DFT results

rev-vdW-DF2 gives the reaction Ru(dmbd)(CO)* → Ru(dmbd)* + CO* on Ru(10-11) (dmbd: 2,3-dimethylbutadiene) a Ru-C distance in the transition state (breaking bond) of 2.39 Å, a magnitude of the transition state's imaginary frequency (rigid slab) of 89 cm-1, a net Bader charge on the adsorbate in the transition state of -0.46 e and a zero-point correction to the forward barrier of 0.02 eV. rev-vdW-DF2 gives RuCl(CO)$_3$(ads) → RuCl(CO)$_2$(ads) + CO(ads) on RuAl(100) with Al termination (remark: the saddle has no imaginary mode on a rigid slab) a Ru-C distance in the transition state (breaking bond) of 3.02 Å, a net Bader charge on the adsorbate in the transition state of -3.27 e and a zero-point correction to the forward barrier of -0.01 eV.